Simulation summary

PBEsol predicts that HfSi4C3Ge2 in #119 (-3% uniaxial strain along [001], other dimensions held) has an average nearest-neighbor distance of 2.017 angstrom, a shortest Si nearest-neighbour distance of 1.891 angstrom and a first-shell Si bond distance (max.) of 1.948 angstrom.
r2SCAN predicts that PbSiGe2 in #115 (on the lattice of SnSiGe2) has an average nearest-neighbor distance of 2.485 angstrom and a ⟨dNN⟩ (Pb site, 4-fold coordination) of 2.637 angstrom.